PaNbVO6 (space group P-31c) by r2SCAN+U -> theoretical band gap 1.23 eV